Simulation summary

crystal; space group; method; result
orthorhombic Ba2 O1 Se1; Pnma; r2SCAN with spin–orbit coupling; "spin splitting of the valence band 0.00 meV; valence-band spin-splitting constant 0.00 eV Å; energy separation of the spin-split conduction bands 0.00 meV; conduction band spin splitting parameter α_c 0.00 eV Å"
triclinic KC2O4N5·2H2O; P1; r2SCAN+rVV10; "shear modulus μ 5.8 GPa; Young modulus 15.8 GPa; lateral contraction ratio ν 0.36; mass per unit volume 1.96 g/cc; incompressibility K 15.3 GPa; elastic anisotropy (universal index) 11"
monoclinic Ba4PdZn intermetallic; C2/c; r2SCAN; "Ba 5d PDOS at E_F (states/eV/Ba atom) 0.81; Pd 4d PDOS at E_F (states/eV/Pd atom) 0.054; Zn 3d PDOS at E_F (states/eV/Zn atom) 0.004"
orthorhombic lanthanum ruthenium boride (LaRu2B6); Immm; r2SCAN; "number of 5d electrons per lanthanum atom in filled states 2.0; DOS-weighted average of E − E_F over occupied La 5d states -4.15 eV; number of 4f electrons per lanthanum atom in filled states 0.3; DOS-weighted average of E − E_F over occupied La 4f states -1.80 eV; number of 4d electrons per ruthenium atom in filled states 7.0; DOS-weighted average of E − E_F over occupied Ru 4d states -3.58 eV"